DFT results

We ran r²SCAN+rVV10 on Sc8Fe2InGa5 (I4/mmm) (remark: doubtful: the cells may be in different spin or electronic states, so their differences needn't come from the stated change) and found that its energy of mixing ΔE_mix (reference states: Sc4FeGa3 and Sc4FeIn3, both in space group P4/mmm) is 12.82 meV atom⁻¹.